[HSE12] ζ-Nb4C3: electronic density of states near the Fermi level (within about 0.4 eV) = 0.215 states/eV per atom
[r²SCAN] tetragonal Mo8NbTa (P4/m, No. 83), m/n superlattice, m = 1, n = 1: electronic density of states near the Fermi level (within about 0.4 eV) = 0.495 states/eV per atom